Simulation summary

* trigonal lithium niobate, Pd incorporated on the Nb sublattice (Pd<sub>Nb</sub>): G0W0 from r²SCAN + r²SCAN relaxation energies (remark: less sure for a partly filled d or f shell; a charge may not be stable; the carriers may be the host's own; the host's gap is unsure; a doubtful quasiparticle; not converged with the cell's size; not checked against measurements) (4-/5-) CTL above the VBM 5.13 eV
* the reaction Mo(CH2CHCH2)Cp(CO)2* + O* → Mo(CH2CHCH)Cp(CO)2* + OH* on Mo(110) precovered with 9.1 O per nm², 1.75 nm² cell: harmonic transition-state theory on rev-vdW-DF2 (remark: this method missed its lab check on clean surfaces' barriers; the layer rearranges into a higher form than its reference, and a lower one may exist; may be too fast, as any rise to the separated fragments isn't counted) 200 °C forward rate constant per site at unit coverages, log10(k/s⁻¹) -3.5, 300 °C forward rate constant per site at unit coverages, log10(k/s⁻¹) -0.7, 400 °C forward rate constant per site at unit coverages, log10(k/s⁻¹) 1.3
* SiBr<sub>2</sub>(OH)<sub>2</sub>···H<sub>2</sub>O precursor complex on the gas-phase protolysis pathway to SiBr(OH)<sub>3</sub> + HBr, singlet: ωB97X-D3(BJ) Si-Br bond length (bond that breaks during the reaction) 2.22 Å, MBO(Si–Br) for the bond broken during the reaction 1.12, H-O bond length (bond that breaks during the reaction) 0.97 Å, MBO(H–O) for the bond broken during the reaction 0.98, distance between the Si and O atoms that become bonded in the reaction 3.39 Å, MBO of the Si–O bond that forms in the reaction 0.06
* amorphous indium zinc oxide with an atomic In:Zn ratio of 1:1, In atom (neighbours O at 2.07, 2.15, 2.22 and 2.23 Å; nearest metal Zn at 3.12 Å; 2.8 Å from the defect) with the most spin in its sphere at an O vacancy holding one H (charge 0; as H on metal; the missing O was bonded to 3 In; nearest metals In at 2.0 Å, In at 2.3 Å, Zn at 2.8 Å, In at 2.8 Å and Zn at 3.2 Å): HSE06 on r²SCAN geometries (remark: not checked against measurements; a learned potential made the glass; it may ionize in a larger cell; this method's Ga and In couplings were 30 to 70% too small in two measured radicals; the isotropic part lacks core polarization; this form is never the stable one in HSE06) isotropic hyperfine parameter a for In-115 3218 MHz, ¹¹⁵In hyperfine interaction along the principal axis of weakest coupling 3146 MHz, intermediate-magnitude principal value of the ¹¹⁵In hyperfine tensor 3158 MHz, principal ¹¹⁵In hyperfine coupling constant of greatest magnitude 3349 MHz
* H interstitial near the interface of fully strained Al<sub>0.5</sub>Ga<sub>0.5</sub>N on GaN(0001), 2.4 Å into the Al0.5Ga0.5N from interface 1, the Ga face, (0001), of GaN against Al0.5Ga0.5N, bonded to 1 N at charge +1, bonded to 1 Al + 2 Ga at charge -1: HSE (remark: one site in one model; shallow levels aren't counted) thermodynamically stable charge state for E<sub>F</sub> at the GaN valence band maximum 1 e, thermodynamically stable charge state at E<sub>F</sub> = E<sub>CBM</sub> in GaN -1 e
* amorphous gallium zinc oxide with an atomic Ga:Zn ratio of 1:5, Zn atom (bonded to 4 O at 1.85 to 2.37 Å), defect-free, quenched sample 6: r²SCAN with semicore states (remark: such values missed their lab check; a learned potential made the glass) electric quadrupole interaction constant C_Q(⁶⁷Zn) -41.9 MHz
* wurtzite GaN (P63mc), Al on Ga's site next to F on N's site, charge +1, spin 1/2, about Cs symmetry, nucleus: Ga with 3 N at 1.89 to 1.91 Å, 3.4 Å from the atom with the most spin, mean of 2 alike: HSE (remark: this charge is never the stable one; the isotropic part lacks core polarization) smallest-magnitude principal value of the ⁶⁹Ga hyperfine tensor 89.3 MHz, middle principal value of A(⁶⁹Ga) by magnitude 90.3 MHz, ⁶⁹Ga principal hyperfine coupling constant (largest in magnitude) 132 MHz
* lone N<sub>2</sub> molecule on free-standing monolayer 1H-MoS<sub>2</sub> with one Mo and its full shell of six S neighbours removed, at the transition state for passing through: HSE06-D3(BJ) on r²SCAN+rVV10 geometries (remark: the gas bonds to the opening on its way, and may stay there; the molecule can also react with the sheet) total spin magnetic moment 6 μB, largest antiparallel atomic moment, magnitude in the PAW sphere 0.23 μB, m<sub>max</sub> in the PAW sphere 1.39 μB, computed Γ-point band gap (74-atom sheet supercell) 0.72 eV
* O/Au(111) with 3.4 O atoms nm⁻² adsorbed on the originally clean surface, 0.87 nm² cell: r²SCAN+rVV10 (remark: a rebuilt layer, which a real surface needn't reach) mean QTAIM (Bader) atomic charge in the starting surface, surface Au subsequently bonded to 1 added O -0.03 e, ⟨q<sub>Bader</sub>⟩ after modification, surface Au coordinated by 1 added O 0.21 e, ⟨d(Au–Au)⟩ of the intact back bonds before modification for surface Au bonded to 1 of the added O atoms 2.907 Å, final mean length of surviving Au–Au back bonds at surface Au coordinated by 1 added O 2.941 Å
* single zinc adatom on the silicon (100)-(2×1) surface with one hydrogen atom bonded to every dimer atom: GGA-PBEsol (remark: the same calculation in r2SCAN+rVV10 missed its lab check on barriers) lowest hopping diffusion barrier 0.299 eV, surface migration energy by the hopping mechanism, second easiest direction 0.314 eV
* perovskite SrZrO3 with 1 Y for Zr and 1 F for O in 8 formula units, lowest arrangement found, stress-free, space group P1, pseudocubic axes a ≤ b ≤ c, single domain at 0 K and fixed strain: GGA-PBEsol (remark: the same calculation in r2SCAN+rVV10 missed its lab check; the cell is polar, so this may be a frozen ferroelectric's response) mean static relative permittivity 34.6, static κ along the a axis 39.7, static κ along the b axis 31.8, static ε<sub>r</sub> along c 32.5
* w-aluminum nitride, Ag incorporated on the Al sublattice (Ag<sub>Al</sub>), net spin 2 μB at charge 0 and 1 μB at charge -1: DD-r²SCAN (remark: such barriers missed their lab check, and real ones can be far lower) ΔE<sub>b</sub> for h⁺ capture (Marcus), initial charge state -1 1.28 eV
* hexagonal cadmium sulfide, Bi incorporated on the Cd sublattice (Bi<sub>Cd</sub>), with the pure elements as reservoirs: rev-vdW-DF2 with HSE06 band edges (remark: not checked against measurements) formation energy for E<sub>F</sub> in the middle of the band gap 1.09 eV, defect charge state q (E<sub>F</sub> at midgap) 1 e
* SiO<sub>2</sub> glass with six Si atoms per OH group (represented by Si<sub>36</sub>O<sub>75</sub>H<sub>6</sub>), reaction Si-O + CH3OH → Si-OCH3 + H-O of one molecule with one Si-O bond, mean over 3 typical bonds: r²SCAN on r²SCAN+rVV10 geometries (remark: barely checked against measurements; the glass is a bond-switching model; probably about 0.2 eV too low, to judge by coupled cluster on molecules; at some sites a higher saddle may lie on the way) E<sub>TS</sub> − E(lowest state of the molecule beside the bond) 1.93 eV
* O-adsorbed ZrN(100) (θ = 4.8 O/nm², initially adsorbate-free surface), 0.84 nm² cell: r²SCAN+rVV10 (remark: a rebuilt layer, which a real surface needn't reach) N<sub>broken</sub> (back bonds, per cell) 12
* [Cd(C<sub>3</sub>H<sub>4</sub>N<sub>2</sub>)<sub>2</sub>(H<sub>2</sub>O)<sub>4</sub>]2+ cation in aqueous media, octahedral, singlet, ligand bound by 2 ring N, protonated at ring N ×2; ligand, in any protonation state: pyrazole: B3LYP-D4/C-PCM with no outer waters maximum harmonic vibrational wavenumber 3833 cm-1
* Ru(tmm)(CO)3 adsorbed on Al-terminated RuAl(100) precovered with 14.9 Al per nm², 1.61 nm² cell, tmm: trimethylenemethane: r²SCAN+rVV10//rev-vdW-DF2 (remark: the same calculation in rev-vdW-DF2 missed its lab check on clean surfaces; the surface itself rearranges; an adsorbed state may be short-lived; the layer is metastable; it binds differently on the clean surface) change in E<sub>ads</sub> with respect to the pristine surface (positive = less strongly bound) -1.19 eV
* chlorine-passivated Si<sub>0.5</sub>Ge<sub>0.5</sub>(100)-2×1 surface (one Cl on each dimer atom), C atom (in C4H10Ga; bonded to 3 H and C; one of 2 alike) of reacted GaEt3 (split into C4H10ClGa (with Cl from the slab, on Cl) and C2H5 (on Ge)), coverage 0.82 per nm²: r²SCAN ΔSCF on r²SCAN+rVV10 geometries (remark: not checked against measurements; one random arrangement of the alloy; other products may be lower) C 1s core-level shift with respect to C bound to 3 H and one C in gas-phase triethylgallium -0.26 eV, initial-state part of the C 1s shift (relative to C bonded to 3 H and C in gaseous GaEt3) 0.98 eV, core-hole screening (final-state) term of the C 1s binding energy shift w.r.t. C with 3 H and one C neighbors in gas-phase TEGa -1.24 eV
* amorphous indium zinc oxide with an atomic In:Zn ratio of 5:1, O atom (bonded to 4 In; 3.52 Å from the defect) at an O vacancy holding one H (charge +1; as H on metal; the missing O was bonded to 3 In; nearest metals In at 2.1 Å, In at 2.3 Å, In at 2.4 Å, Zn at 3.1 Å and In at 3.8 Å): LAK on r²SCAN geometries (remark: such values missed their lab check; a learned potential made the glass) ¹⁷O quadrupole coupling constant (C_Q) 2.82 MHz
* indium at the Mo(110)//bcc Ta(110) coincidence interphase boundary, one solute atom per 0.63 nm², matched at 9:8 surface cells, rotated by 19.5°, Ta strained by 1.1% and 1.1%: r²SCAN (remark: not checked against measurements; an idealized interface, with no sites tried inside the Ta; an atom of the conductor has entered the other material) ΔE<sub>seg</sub> (free surface) for a solute moving from a bulk Mo substitutional site onto the Mo fracture surface, negative if bound -2.71 eV
* aluminum fluoride, recoiling Al atom, α-AlF3 structure, bonded to 6 F, 176-atom cell at 0 K, kicked along [0.3 0.7 -1 0.59], 9° from pointing at a bonded neighbour, on a line that passes 0.3 Å from the F atom 1.8 Å ahead, one trajectory after a recoil of 67.5 eV: r²SCAN molecular dynamics potential energy relative to the perfect crystal at 36.02 fs 34.48 eV, potential energy relative to the perfect crystal at 53.93 fs 42.75 eV, potential energy relative to the perfect crystal at 82.53 fs 45.51 eV, potential energy relative to the perfect crystal at 120.96 fs 36.34 eV, potential energy relative to the perfect crystal at 179.78 fs 33.73 eV, potential energy relative to the perfect crystal at 271.32 fs 24.48 eV
* amorphous multicomponent oxide with In, Ga and Zn cations in a mole ratio of 5:1:6, In atom (with a share of the trapped electrons; neighbours O at 2.09, 2.09, 2.20 and 2.47 Å; nearest metal Zn at 2.66 Å; 1.92 Å from the defect) at an O vacancy holding one H (charge -1; as H on metal; the missing O was bonded to 2 In and 2 Zn; nearest metals Zn at 1.8 Å, In at 1.9 Å, In at 1.9 Å, Zn at 2.5 Å and Zn at 3.1 Å): r²SCAN (remark: a learned potential made the glass; the structure isn't a minimum in HSE06; metals trap two of the electrons, and in HSE06 such forms are almost never as stable as charge +1) change in s-orbital occupation in the atomic sphere relative to the same atom in the defect-free structure 0.09
* amorphous In-Ga oxide (In:Ga = 1:1), In atom (bonded to 5 O; 2.88 Å from the defect) at interstitial H (charge -1; as H on metal; nearest metals Ga at 1.5 Å, Ga at 2.6 Å, Ga at 2.9 Å, In at 2.9 Å and Ga at 3.0 Å): LAK on r²SCAN geometries (remark: such values missed their lab check, which had only other elements; a learned potential made the glass; usually not the lowest form at this charge; includes a lasting rearrangement of the glass) ¹¹⁵In NMR quadrupolar coupling parameter C_Q 245 MHz
* pristine Rh(111), Cl atom (bonded to Ta) of intact adsorbed TaCl5, coverage 1.01 per nm²: PBEsol ΔSCF on r²SCAN+rVV10 geometries (remark: not checked against measurements; a charge-transfer final state, so the main line may lie higher) ΔE<sub>B</sub>(Cl 2p3/2) + Φ(adsorbate-free surface), relative to the average over 5 Cl bonded to Ta in gaseous TaCl<sub>5</sub> -2.85 eV